Simulation summary

Compound; Symmetry; Theory; Remark; Density of states within about 0.4 eV of the Fermi level [states/eV per atom]
Pt2S2SeTe; P3m1; rVV10; doubtful; 0.591
YNi2Al3; P6/mmm, No. 191; r²SCAN; doubtful: the average over energy may be far from the value at the Fermi level itself, and can even change the other way; 0.442